Simulation summary

Q: What does PBE0-D3(BJ) on r2SCAN+rVV10 geometries give for one Kr atom in amorphous TiSi2O6 (remark: not checked against measurements; a learned potential made the glass; in some cells counted from a lower form of the glass)?
A: The barrier to diffusion (highest point of the easiest path through the glass, relative to the lowest site, median over 5 cells) is 2.20 eV.

Task: estimate the LAK on r2SCAN geometries result for InGaZnO4 (R3m) with Y on 11.1% of the Zn sites (1.4×10²¹ cm⁻³) (crystal with Ga and Zn in separate layers, periodic array of neutral dopants, at the undoped r2SCAN lattice, no spin-orbit coupling) (remark: the same calculation in HSE06 missed its lab check).
Answer: calculated change in the band gap (undoped host with as many electrons in jellium) 0.017 eV, rise of the absorption edge (undoped host with as many electrons in jellium) 1.343 eV, optical effective mass (undoped host with as many electrons in jellium) 0.465 m_e and unscreened plasma energy (undoped host with as many electrons in jellium) 2.01 eV

Q: What does rev-vdW-DF2 give for Rh(MeCp)(chd) adsorbed on Rh(211) precovered with 7.3 CO per nm² (1.78 nm² cell, chd: 1,3-cyclohexadiene)?
A: The net Bader charge on the adsorbate is 0.65 e, the work function change on adsorption is -1.35 eV and the highest harmonic wavenumber of the adsorbate is 3126 cm-1.

Task: estimate the rev-vdW-DF2 result for the atomic N adsorbate on the Si-terminated NiSi2 (111) facet (least strongly bound atom of the N adlayer (5.9 nm⁻², 3 per cell), lowest-energy site, other adatoms remaining on the surface) (remark: the layer reconstructs the surface, and other reconstructions may be lower).
Answer: vibrational frequency of N in the fixed host (lowest of three modes) 352 cm⁻¹, vibrational frequency of N in the fixed host (middle of three modes) 464 cm⁻¹ and vibrational frequency of N in the fixed host (highest of three modes) 780 cm⁻¹

Task: estimate the DFT (PBEsol) result for a kink in the [001]-oriented step on the (110) surface of W (Im-3m) (non-reconstructed (14 7 -1) vicinal model, 11.0 Å between kinks, 6.7 Å terraces).
Answer: lowering of the kink energy by relaxation 92 meV and number of missing neighbours per kink (within 3.28 Å, beyond the straight step's) 1

Task: estimate the r2SCAN+rVV10//rev-vdW-DF2 result for H loss from adsorbed SiHCl3 to give SiCl3* and H* on Co/Si-terminated CoSi(100) with 20.5 atoms/nm² of predeposited Co (lateral cell area: 1.17 nm²) (remark: the same calculation in rev-vdW-DF2 missed its lab check on clean surfaces' barriers; the energy of spin polarization is rev-vdW-DF2's; the path may rise further; only an estimate, as no saddle converged; the slab's lower magnetic state isn't used; further bonds break past the saddle).
Answer: energy of the transition state relative to the gas-phase reactant -0.85 eV

Q: What does RPBE on r2SCAN geometries give for interstitially incorporated Ta in amorphous W36Si14N50 (largest-void insertion with ionic relaxation, mean of the per-site values) (remark: not checked against measurements; a learned potential made the glass; the glass settled further at some sites)?
A: The solution energy (against bulk Ta) is -0.92 eV.

Q: What does HSE06 (partly with r2SCAN force constants) + T-matrix and Boltzmann transport give for As on Zn's site in ZnInGaO4 (R3m) (ordered model, charge +1, no free-carrier scattering, 1e20 defects/cm³) (remark: the same calculation in r2SCAN missed its lab check on dopants that give free carriers; the defect's scattering is probably a little low; the real, disordered material conducts heat much less well)?
A: The mean phonon-defect scattering rate (0.5 THz) is 0.094 ns⁻¹ and the mean phonon-defect scattering rate (1 THz) is 2.4 ns⁻¹.

Task: estimate the HSE06 hybrid DFT result for the Ta–Ba complex (Ta(Hf)–Ba(Hf)) in monoclinic HfO2 (P21/c) (N↑ − N↓ equivalent to 0 μB at q = -1 and 1 μB at q = -2) (remark: the host also self-traps holes; such values missed their lab check).
Answer: emission width at 0 K (hole capture at charge -2) 0.50 eV

Task: estimate the BEEF-vdW on rev-vdW-DF2 geometries result for an ordered monolayer of the carboxylic acid C7H6O2 (R-COOH → RCOO* + ½ H2, R = phenyl) on clean Au(111) single-crystal surface (3.43 molecules/nm², 1 per cell) (remark: not checked against measurements; without the herringbone reconstruction).
Answer: reaction energy per molecule (from the uncoated surface and the gas, negative if favourable) 0.37 eV and work function of the uncoated surface 5.37 eV

Q: What does HSE06 ΔSCF on r2SCAN+rVV10 geometries give for an Al atom (bonded to 3 Cl, and to 3 O of the surface) of intact adsorbed Al2Cl6 on hydroxylated (0001) surface of α-Al2O3 with a bridging OH density of 15.3 nm⁻² (θ = 0.73 nm⁻²) (remark: not checked against measurements; partly dissociated, with a bond stretched by over 18%)?
A: The core-level Al 2p3/2 binding-energy shift (relative to Al bonded to 4 Cl in gaseous Al2Cl6) is -3.56 eV.

Q: What does r2SCAN meta-GGA give for an O atom (bonded to 2 In and 1 Ga at 1.80 to 2.22 Å) in amorphous In-Ga-O with In:Ga = 1:2 (quenched, defect-free, sample ID 3) (remark: such values missed their lab check; a learned potential made the glass; the sign means little, as η is near 1)?
A: The quadrupole coupling C_Q of ¹⁷O is 3.90 MHz and the field-gradient asymmetry η is 0.98.

Q: What does ωB97X-D3(BJ) give for gaseous NbF5(py)⁻ (doublet, anion of: pentafluoro(pyridine)niobium)?
A: The largest F-Nb-N angle is 180 degrees.

Q: What does HSE06 hybrid DFT give for interstitial P in rock-salt PbSe (Fm-3m) (remark: this charge state isn't settled)?
A: The distance from the P atom to its nearest neighbour, Se (charge +3) is 2.23 Å and the distance from the P atom to its nearest neighbour, Se (charge -1) is 2.21 Å.

Task: estimate the optB88-vdW//rev-vdW-DF2 result for the bond-breaking step CH3OH* → CH2OH* + hydrogen adatom on ruthenium (0001) with a preadsorbed CO density of 9.8 nm⁻² (lateral cell area: 1.02 nm²) (remark: the same calculation in rev-vdW-DF2 missed its lab check on clean surfaces' barriers; any barrier to entering the layer is left out).
Answer: energy of the transition state relative to the gas-phase reactant 0.18 eV

Task: estimate the HSE06 on r2SCAN geometries result for an O atom (bonded to 1 In, 1 Ga and 2 Zn at 1.98 to 2.19 Å) in amorphous InGaZnO_x (In/Ga/Zn molar ratio 2/1/2) (quenched, defect-free, sample ID 5) (remark: such values missed their lab check; a learned potential made the glass).
Answer: quadrupole coupling C_Q of ¹⁷O 2.44 MHz

Task: estimate the DD-RSH-CAM result for Bi substituting for Te (Bi(Te)) in ZnTe (F-43m) (remark: this method missed its lab check on levels).
Answer: zero phonon line (electron capture at charge 0) 2.05 eV, relaxation energy (electron capture at charge 0) 0.32 eV, mean phonon energy (electron capture at charge 0) 20 meV, lower bound on the Huang Rhys factor (electron capture at charge 0) 15.8, classical barrier to nonradiative capture (electron capture at charge 0) 2.30 eV and emission peak if radiative (electron capture at charge 0) 1.72 eV

Q: What does rev-vdW-DF2 give for SiH4 adsorbed on Si-terminated Mo3Si(110) precovered with 3.0 CO per nm² (1.35 nm² cell)?
A: The shortest bond from adsorbate Si to surface Mo is 2.64 Å, the shortest bond from adsorbate Si to surface Si is 2.76 Å, the shortest bond from adsorbate H to surface Mo is 1.82 Å and the longest Si-H bond length within the adsorbate is 1.71 Å.

Task: estimate the DFT (PBEsol) result for the band of the Ge-Si stretch of SiH3 bonded to Ge (one mode per cell) at the reacting site after the step Si2H6(g) → SiH3* + SiH3* (at two bonded surface atoms (bare Si and bare Ge)) on otherwise hydrogen-terminated Si(110) surface (A_cell = 1.3 nm²) (remark: not checked against measurements; the product may have lower forms; less sure, as it couples to atoms that were held).
Answer: infrared intensity (per cell, field normal to the surface) 0.0 km/mol

Q: What does r2SCAN+rVV10//rev-vdW-DF2 give for SiH3 adsorbed on Si-terminated CoSi2(111) precovered with 2.7 Me-amd per nm² (1.49 nm² cell, Me-amd: N,N'-dimethylacetamidinate) (remark: the same calculation in rev-vdW-DF2 missed its lab check on clean surfaces; the layer has a lower arrangement that the search missed; the clean surface's cell may differ in width)?
A: The change in adsorption energy from the clean surface (positive if weaker) is -0.07 eV.

Q: What does r2SCAN+rVV10 give for the reaction Si-O + H2 → Si-H + H-O of one molecule with one Si-O bond in a-La2Si2O7 (via the lowest-energy TS located among the bonds studied) (remark: barely checked against measurements; a learned potential made the glass; probably about 0.2 eV too low, to judge by coupled cluster on molecules; the search is unsure in glasses with a metal; the attacked bond doesn't fully break)?
A: The activation barrier (from the molecule's lowest state beside the bond) is 1.30 eV.

Q: What does HISS give for a N monovacancy (V(N)) in zinc-blende BN (N↑ − N↓ equivalent to 0 μB at q = +1 and 1 μB at q = 0)?
A: The mass-weighted displacement ΔQ between the charge states (+1/0) is 1.14 amu^½ Å and the largest displacement of an atom between the charge states (+1/0) is 0.14 Å.

Q: What does r2SCAN meta-GGA give for an O atom (bonded to 2 Ga and 1 Zn; 3.66 Å from the defect) at an O vacancy with one H 2.3 Å away (charge -1; as H on metal; the missing O was bonded to 1 Ga and 3 Zn; the metals nearest to the vacant site are Ga at 1.5 Å, Zn at 1.7 Å, Zn at 1.7 Å, Zn at 2.6 Å and In at 3.4 Å) in amorphous InGaZnO_x (In/Ga/Zn molar ratio 1/3/6) (remark: such values missed their lab check; a learned potential made the glass; metals trap two of the electrons, and in HSE06 such forms are almost never as stable as charge +1)?
A: The quadrupole coupling C_Q of ¹⁷O is 4.59 MHz and the field-gradient asymmetry η is 0.52.

Q: What does HSE06 on r2SCAN geometries give for an O atom (bonded to 3 In; 2.97 Å from the defect) at an O vacancy (charge +2; the missing O was bonded to 3 In and 1 Zn; nearest metals In at 2.1 Å, In at 2.4 Å, In at 2.7 Å, Zn at 2.8 Å and Zn at 3.4 Å) in amorphous InGaZnO_x (In/Ga/Zn molar ratio 2/1/3) (remark: such values missed their lab check; a learned potential made the glass; includes a lasting rearrangement of the glass)?
A: The quadrupole coupling C_Q of ¹⁷O is 5.00 MHz.